Calculated properties

According to DFT (r2SCAN), LuMn2B6 (Immm) has a density of states N(E) averaged over approximately EF ± 0.2 eV of 0.326 states/eV per atom, a spin polarization near the Fermi level of -18.18 % and a highest spin moment of any atom of 1.729 μ_B.

At the DFT (PBEsol) level, α-Ti (P63/mmc) shows a lowest optical phonon frequency at Γ (imaginary shown as negative) of 126.5 cm-1.

At the DFT (r2SCAN) level, TiPtSi2 (Pmmm) (-1% uniaxial strain along [010]) shows a theoretical E_gap of 0.0 eV.

According to DFT (r2SCAN), rhodium zinc antimonide (Rh3Zn2Sb) (P-3m1) has a volume per atom of 15 Å^3/atom.

According to DFT (r2SCAN), BeMg3S2Se2 (R3m) has an enthalpy of formation of -1.3 eV atom⁻¹.

At the DFT (r2SCAN) level, scandium lanthanum selenide (ScLaSe3) (P21/m) (remark: without LO-TO splitting) shows a highest phonon wavenumber at q = 0 (without LO–TO splitting) of 303 cm-1.

At the HSEsol+SOC level, Sc4CdCu2Zn (R-3m) shows a density of states N(E) averaged over approximately EF ± 0.2 eV of 0.560 states/eV per atom.

At the PET-OMat-S (machine-learned potential) level, La4OsRhFe2Si8 (Cm) shows a volume per atom of 19 Å^3/atom.

At the DFT (r2SCAN) level, magnesium copper zinc oxide (MgCuZn4O6) (P3) shows a highest spin moment of any atom of 0.672 μ_B.

At the evGW0@r2SCAN level, C16H4Cl4N4 (P-1) (ε_biax = +1% in the (010) plane, all other strains zero) shows a theoretical E_gap of 3.4 eV.

At the optB86b-vdW level, MoP2 (molybdenum diphosphide) (Cmc21) shows a density of states N(E) averaged over approximately EF ± 0.2 eV of 0.174 states/eV per atom.

At the SevenNet-l3i5 (machine-learned potential) level, hafnium titanium vanadium oxide (Hf2TiVO8) (Pmm2) (pressurized to 1.5 GPa) shows a volume per atom of 13 Å^3/atom.